Sc4Pd2AgIn (space group R-3m), neutral Sc vacancy (8-fold site), 32-atom cell, from the pure elements
functional: r2SCAN
E_f: 1.91 eV

HfTiNiSi2 (space group Pmc21)
functional: HISS
electronic DOS in a window of about ±0.4 eV centered on the Fermi energy: 0.298 states/eV per atom
energy of mixing ΔE_mix (reference states: Ti2NiSi2 and Hf2NiSi2, both in space group P4/mbm): 8.508 meV atom⁻¹

V2RhPd2 (space group I4/mmm)
functional: vdW-DF2
remark: doubtful: it includes the strain energy of another functional's geometry
heat of formation: -0.20 eV/atom

Bi2La3Te(001) slab (space group Immm), 13.8 Å film
functional: r2SCAN
electronic DOS in a window of about ±0.2 eV centered on the Fermi energy: 0.526 states/eV per atom

NiCoY2O6 (space group R-3)
functional: PBEsol
remark: doubtful: the moment doesn't fit the electron count, so bands are partly filled on this k-mesh
electronic DOS in a window of about ±0.4 eV centered on the Fermi energy: 0.569 states/eV per atom
spin polarization P close to the Fermi level: -13.61 %
maximum spin magnetic moment on a single atom: 0.595 μ_B

Bi3Pd12Zr (space group P4/mmm), v_Bi^{×} defect (site 2 of 2), 32-atom cell, from the pure elements
functional: SevenNet-0 (machine-learned potential)
E_f: 2.02 eV

CaNi5Al7 (space group Imm2), neutral Ca-on-Al antisite (next to 6 Al and 4 Ni), 26-atom cell, from the pure elements
functional: HSE06
remark: doubtful: it includes the strain energy of another functional's geometry
E_f: 3.68 eV

MgBa2B2S6 (space group C2/m), Ba_i^{×} defect, 33-atom cell
functional: HLE17
theoretical largest eigenvalue gap in the neighborhood of the Fermi level: 2.604 eV
theoretical E_LUMO − E_HOMO: 2.604 eV